Calculated properties

## Ta2TiCo9 (P-3m1, no. 164), +3% (0001) biaxial strain, out-of-plane dimension fixed
WC results
density of states within about 0.4 eV of the Fermi level: 1.331 states/eV per atom

## TlPdF3 (Pm-3m, no. 221)
hybrid DFT (HSE06) results
density of states within about 0.4 eV of the Fermi level: 0.232 states/eV per atom

## LaN (Fddd, no. 70), lattice parameters set to LaO values
hybrid DFT (HSE06) results
remark: doubtful: the average over energy may be far from the value at the Fermi level itself, and can even change the other way
density of states within about 0.4 eV of the Fermi level: 0.196 states/eV per atom

## AgAuGa4 (P4/mmm, no. 123)
hybrid DFT (HSE06) results
density of states within about 0.4 eV of the Fermi level: 0.267 states/eV per atom